{"compound": "regular Si-N bond near the interface of nitrided SiO2 on the polar faces of 4H-SiC", "system": "1.6 Å into the amorphous SiO2 from interface 1, the Si face, (0001), of 4H-SiC against nitrided SiO2, total charge 0, reaction: Si-N + H2O → Si-OH + H-N", "method": "RPBE", "remark": "one path at one site in one model; may include a change elsewhere in the stack; not checked against measurements", "forward barrier [eV]": 1.52, "reverse barrier [eV]": 0.89, "reaction energy (final less initial state) [eV]": 0.63}
{"compound": "dangling bond of Ge3≡Ge• type near the Ge(001)/GeO2 interface", "system": "1.5 Å into the Ge from interface 2, total charge 0, reaction: Ge• + H2O → Ge-OH + H", "method": "RPBE", "remark": "one path at one site in one model; more than one step, with one saddle converged; no saddle lies above both ends; not checked against measurements", "forward barrier [eV]": 1.87}
{"compound": "an O vacancy near the interface of La-doped HfO2/SiO2 on Si(001)", "system": "4.8 Å into the amorphous HfO2 from interface 2, the first interface of SiO2 with HfO2, total charge 0, reaction: the O vacancy + H2 → 2 H on its cations", "method": "r²SCAN+rVV10", "remark": "one path at one site in one model; the reactants have a lower arrangement; not checked against measurements", "forward barrier [eV]": 0.20, "reaction energy (final less initial state) [eV]": -2.05}
{"compound": "an O dangling bond (backed by three Hf) near the interface of amorphous HfO2 on monolayer WS2", "system": "1.8 Å into the amorphous HfO2 from interface 1, total charge 0, reaction: O-H → bare O + H on a nearby anion", "method": "RPBE", "remark": "one path at one site in one model; not checked against measurements", "forward barrier [eV]": 0.78, "reverse barrier [eV]": 1.18, "reaction energy (final less initial state) [eV]": -0.40}